| formula | symmetry | case | method | remark | result |
|---|---|---|---|---|---|
| HfAu4 | I4/m | +1% uniaxial strain along [001] | DFT (LDA) | - | V/N 17 Å³ per atom |
| monoclinic GaAl2InBAs5 | Cm | (001) biaxial strain, ε = +1% | hybrid DFT (HSE06) | - | cell parameter a 20.86 Å; b-axis length 3.959 Å; c 5.541 Å; crystal density 4.702 g cm⁻³; avg. NN distance rNN 2.337 Å; shortest bond length from Al to its first coordination sphere 2.429 Å |
| hexagonal MoCaN2 | P63/mmc | - | RPA@r²SCAN | - | formation energy -0.9 eV per atom |
| orthorhombic Mo3Co | Immm | under uniaxial strain of +1% in the [001] direction, other dimensions fixed | r²SCAN+rVV10 | - | net magnetic moment μ 0.5 Bohr magnetons per atom |
| cubic Ru3FeCo4 | Im-3m | - | hybrid DFT (HSE06) | doubtful: the cell is unstable against strain in DFT | bulk modulus B 198 GPa |
| tetragonal AlCu2W | P4mm | - | rMGGAC | - | near-Fermi-level density of states (DOS, window half-width ≈ 0.2 eV) 0.382 states/eV per atom; average band velocity magnitude at EF 5.130 10⁵ m/s |
| tetragonal Ga2CuLiS4 | I-4 | - | HSEsol | - | V/N 19 Å³ per atom |
| tetragonal Ba5Sb2OS | P4/mmm | - | DFT-PBEsol | - | formation energy -1.6 eV per atom |